amorphous 3:1:2 indium-gallium-zinc oxide, In atom (with a share of the trapped electrons; neighbours O at 2.16, 2.23, 2.27, 2.28 and 2.36 Å; nearest metal In at 3.05 Å; 1.74 Å from the defect) at an O vacancy with one H 2.0 Å away (charge -1; as H on metal; the missing O was bonded to 3 In; the metals nearest to the vacant site are In at 1.7 Å, In at 1.7 Å, In at 2.2 Å, Ga at 3.6 Å and Ga at 3.6 Å)
functional: HSE06 on r2SCAN geometries
remark: such values missed their lab check, which had only other elements; a learned potential made the glass; metals trap two of the electrons, and in HSE06 such forms are almost never as stable as charge +1
indium-115 quadrupolar coupling C_Q: -161 MHz
EFG tensor asymmetry: 0.60

amorphous 3:2:1 indium-gallium-zinc oxide, In atom (bonded to 6 O; 2.60 Å from the defect) at interstitial H (charge -1; as a hydroxyl; nearest metals In at 2.6 Å, Zn at 2.6 Å, In at 2.7 Å, Ga at 2.8 Å and Ga at 3.0 Å)
functional: DFT-r2SCAN
remark: such values missed their lab check, which had only other elements; a learned potential made the glass; it may ionize in a larger cell; metals trap two of the electrons, and in HSE06 such forms are almost never as stable as charge +1
indium-115 quadrupolar coupling C_Q: 195 MHz
EFG tensor asymmetry: 0.47

amorphous 10:1:1 indium-gallium-zinc oxide, In atom (bonded to 6 O at 2.11 to 2.41 Å), melt-quench model no. 6, without defects
functional: r2SCAN with semicore states
remark: such values missed their lab check, which had only other elements; a learned potential made the glass
indium-115 quadrupolar coupling C_Q: 360 MHz

amorphous In-Zn oxide (In:Zn = 1:3), In atom (bonded to 6 O; 2.60 Å from the defect) at interstitial H (charge +1; as a hydroxyl; nearest metals Zn at 2.4 Å, Zn at 2.4 Å, Zn at 2.6 Å, In at 2.6 Å and In at 2.9 Å)
functional: HSE06 on r2SCAN geometries
remark: such values missed their lab check, which had only other elements; a learned potential made the glass
indium-115 quadrupolar coupling C_Q: -174 MHz

amorphous oxide of In and Ga in the atomic ratio 1:2, In atom (neighbours O at 2.02, 2.07, 2.17, 2.18 and 2.24 Å; nearest metal Ga at 3.08 Å; 3.07 Å from the defect) at an O vacancy (charge +2; the missing O was bonded to 1 In and 2 Ga; nearest metals Ga at 2.4 Å, In at 2.5 Å, Ga at 2.5 Å, In at 3.1 Å and Ga at 3.6 Å)
functional: HSE06 on r2SCAN geometries
remark: such values missed their lab check, which had only other elements; a learned potential made the glass; includes a lasting rearrangement of the glass
indium-115 quadrupolar coupling C_Q: -253 MHz
EFG tensor asymmetry: 0.41

amorphous 2:1:1 indium-gallium-zinc oxide, In atom (bonded to 5 O; 3.33 Å from the defect) at an O vacancy (charge +2; the missing O was bonded to 1 In and 2 Ga; nearest metals Ga at 1.7 Å, Ga at 2.2 Å, In at 2.3 Å, Zn at 3.1 Å and In at 3.3 Å)
functional: LAK on r2SCAN geometries
remark: such values missed their lab check, which had only other elements; a learned potential made the glass; includes a lasting rearrangement of the glass
indium-115 quadrupolar coupling C_Q: 107 MHz

amorphous In-Ga-Zn oxide (In:Ga:Zn = 2:3:1), In atom (bonded to 7 O; to 6 O without the defect; 2.68 Å from the defect) at interstitial H (charge +1; as a hydroxyl; nearest metals Zn at 2.5 Å, In at 2.7 Å, Zn at 2.7 Å, In at 2.8 Å and Ga at 3.1 Å)
functional: LAK on r2SCAN geometries
remark: such values missed their lab check, which had only other elements; a learned potential made the glass; includes a lasting rearrangement of the glass
indium-115 quadrupolar coupling C_Q: 58 MHz

amorphous 1:2:1 indium-gallium-zinc oxide, In atom (bonded to 6 O at 2.11 to 2.38 Å) (the lower in coupling of 2 such), melt-quench model no. 7, without defects
functional: r2SCAN with semicore states
remark: such values missed their lab check, which had only other elements; a learned potential made the glass
indium-115 quadrupolar coupling C_Q: 150 MHz

amorphous In-Zn oxide (In:Zn = 1:1), In atom (bonded to 6 O; 3.44 Å from the defect) at interstitial H (charge +1; as a hydroxyl; nearest metals Zn at 2.5 Å, Zn at 2.5 Å, In at 2.6 Å, Zn at 2.9 Å and Zn at 2.9 Å)
functional: DFT-r2SCAN
remark: such values missed their lab check, which had only other elements; a learned potential made the glass
indium-115 quadrupolar coupling C_Q: -181 MHz
EFG tensor asymmetry: 0.62

amorphous oxide of In and Ga in the atomic ratio 1:1, In atom (bonded to 5 O; 3.38 Å from the defect) at an O vacancy with one H 2.1 Å away (charge -1; as H on metal; the missing O was bonded to 2 In and 1 Ga; the metals nearest to the vacant site are Ga at 1.6 Å, In at 2.0 Å, In at 2.2 Å, In at 3.7 Å and Ga at 3.7 Å)
functional: HSE06 on r2SCAN geometries
remark: such values missed their lab check, which had only other elements; a learned potential made the glass; it may ionize in a larger cell; metals trap two of the electrons, and in HSE06 such forms are almost never as stable as charge +1
indium-115 quadrupolar coupling C_Q: 186 MHz

amorphous In2O3 (a-In2O3), In atom (bonded to 6 O; 3.81 Å from the defect) at interstitial H (charge +1; as a hydroxyl; nearest metals In at 2.4 Å, In at 2.7 Å, In at 2.7 Å, In at 2.8 Å and In at 2.8 Å)
functional: HSE06 on r2SCAN geometries
remark: such values missed their lab check, which had only other elements; a learned potential made the glass
indium-115 quadrupolar coupling C_Q: 152 MHz

amorphous In-Ga-Zn oxide (In:Ga:Zn = 1:4:1), In atom (bonded to 6 O; 2.82 Å from the defect) at interstitial H (charge -1; as a hydroxyl; nearest metals Ga at 2.4 Å, Ga at 2.7 Å, In at 2.8 Å, In at 3.0 Å and Ga at 3.1 Å)
functional: HSE06 on r2SCAN geometries
remark: such values missed their lab check, which had only other elements; a learned potential made the glass; metals trap two of the electrons, and in HSE06 such forms are almost never as stable as charge +1
indium-115 quadrupolar coupling C_Q: 319 MHz

amorphous In-Ga oxide (In:Ga = 2:1), In atom (bonded to 6 O; 3.42 Å from the defect) at interstitial H (charge -1; as a hydroxyl; nearest metals In at 2.5 Å, Ga at 2.6 Å, In at 2.6 Å, In at 2.7 Å and In at 3.3 Å)
functional: DFT-r2SCAN
remark: such values missed their lab check, which had only other elements; a learned potential made the glass; metals trap two of the electrons, and in HSE06 such forms are almost never as stable as charge +1
indium-115 quadrupolar coupling C_Q: -148 MHz
EFG tensor asymmetry: 0.85

amorphous oxide of In and Ga in the atomic ratio 3:1, In atom (bonded to 4 O; to 6 O without the defect; 2.78 Å from the defect) at an O vacancy (charge 0; the missing O was bonded to 4 In; nearest metals In at 1.7 Å, In at 2.2 Å, In at 2.4 Å, In at 2.8 Å and In at 3.3 Å)
functional: DFT-r2SCAN
remark: such values missed their lab check, which had only other elements; a learned potential made the glass; it may ionize in a larger cell
indium-115 quadrupolar coupling C_Q: -368 MHz
EFG tensor asymmetry: 0.55

amorphous InGaZnO4 (a-InGaZnO4), In atom (with a share of the trapped electrons; neighbours O at 2.16, 2.24, 2.25 and 2.54 Å; nearest metal In at 2.90 Å; 1.76 Å from the defect) at an O vacancy holding one H (charge -1; as H on metal; the missing O was bonded to 2 In and 1 Zn; nearest metals In at 1.8 Å, In at 1.9 Å, Zn at 2.2 Å, Ga at 2.8 Å and Ga at 3.0 Å)
functional: DFT-r2SCAN
remark: such values missed their lab check, which had only other elements; a learned potential made the glass; the structure isn't a minimum in HSE06; it may ionize in a larger cell; metals trap two of the electrons, and in HSE06 such forms are almost never as stable as charge +1
indium-115 quadrupolar coupling C_Q: 200 MHz
EFG tensor asymmetry: 0.47

amorphous 5:1:3 indium-gallium-zinc oxide, In atom (bonded to 6 O; 3.63 Å from the defect) at an O vacancy holding one H (charge +1; as H on metal; the missing O was bonded to 3 In and 1 Zn; nearest metals Zn at 1.9 Å, In at 2.1 Å, In at 2.2 Å, In at 2.8 Å and Zn at 3.0 Å)
functional: HSE06 on r2SCAN geometries
remark: such values missed their lab check, which had only other elements; a learned potential made the glass
indium-115 quadrupolar coupling C_Q: -222 MHz

amorphous oxide of In and Zn in the atomic ratio 5:1, In atom (bonded to 5 O; 3.31 Å from the defect) at interstitial H (charge +1; as a hydroxyl; nearest metals In at 2.6 Å, In at 2.8 Å, In at 2.9 Å, In at 2.9 Å and In at 3.1 Å)
functional: HSE06 on r2SCAN geometries
remark: such values missed their lab check, which had only other elements; a learned potential made the glass
indium-115 quadrupolar coupling C_Q: 105 MHz

amorphous In-Ga oxide (In:Ga = 1:5), In atom (bonded to 6 O at 2.08 to 2.57 Å), defect-free, quenched sample 3
functional: r2SCAN with semicore states
remark: such values missed their lab check, which had only other elements; a learned potential made the glass
indium-115 quadrupolar coupling C_Q: -189 MHz

amorphous oxide of In and Zn in the atomic ratio 1:2, In atom (bonded to 6 O; 3.61 Å from the defect) at an O vacancy with two H 4.1 and 4.2 Å away (charge 0; as two H on metals; the missing O was bonded to 4 In; the metals nearest to the vacant site are In at 2.3 Å, In at 2.6 Å, In at 2.6 Å, In at 2.8 Å and Zn at 3.0 Å)
functional: DFT-r2SCAN
remark: such values missed their lab check, which had only other elements; a learned potential made the glass
indium-115 quadrupolar coupling C_Q: -222 MHz
EFG tensor asymmetry: 0.64

amorphous oxide of In and Zn in the atomic ratio 2:1, In atom (bonded to 6 O; 3.80 Å from the defect) (the lower in coupling of 2 such) at an O vacancy holding one H (charge +1; as H on metal; the missing O was bonded to 3 In; nearest metals In at 2.0 Å, In at 2.3 Å, In at 3.4 Å, In at 3.6 Å and In at 3.8 Å)
functional: HSE06 on r2SCAN geometries
remark: such values missed their lab check, which had only other elements; a learned potential made the glass
indium-115 quadrupolar coupling C_Q: -128 MHz

amorphous 2:1:2 indium-gallium-zinc oxide, In atom (bonded to 6 O at 2.07 to 2.63 Å), melt-quench model no. 6, without defects
functional: LAK on r2SCAN geometries
remark: such values missed their lab check, which had only other elements; a learned potential made the glass
indium-115 quadrupolar coupling C_Q: -106 MHz

amorphous oxide of In and Zn in the atomic ratio 1:5, In atom (bonded to 5 O; 3.06 Å from the defect) at interstitial H (charge -1; as H on metal; nearest metals Zn at 1.7 Å, Zn at 1.7 Å, Zn at 2.1 Å, Zn at 2.6 Å and In at 3.1 Å)
functional: DFT-r2SCAN
remark: such values missed their lab check, which had only other elements; a learned potential made the glass; usually not the lowest form at this charge
indium-115 quadrupolar coupling C_Q: -252 MHz
EFG tensor asymmetry: 0.58

amorphous 2:1:3 indium-gallium-zinc oxide, In atom (bonded to 5 O; 2.60 Å from the defect) at two interstitial H from a split H2 (charge 0; as one H on metal and a hydroxyl; the metals nearest to either H are Zn at 1.7 Å, Zn at 1.8 Å, Zn at 2.2 Å, In at 2.6 Å and In at 2.8 Å)
functional: HSE06 on r2SCAN geometries
remark: such values missed their lab check, which had only other elements; a learned potential made the glass
indium-115 quadrupolar coupling C_Q: -222 MHz

amorphous 5:1:6 indium-gallium-zinc oxide, In atom (bonded to 4 O; 3.43 Å from the defect) at an O vacancy with one H 3.7 Å away (charge -1; as H on metal; the missing O was bonded to 2 In and 2 Zn; the metals nearest to the vacant site are Zn at 1.8 Å, In at 2.0 Å, Zn at 2.3 Å, In at 2.7 Å and In at 3.4 Å)
functional: DFT-r2SCAN
remark: such values missed their lab check, which had only other elements; a learned potential made the glass; it may ionize in a larger cell; metals trap two of the electrons, and in HSE06 such forms are almost never as stable as charge +1; the sign means little, as η is near 1
indium-115 quadrupolar coupling C_Q: -226 MHz
EFG tensor asymmetry: 0.90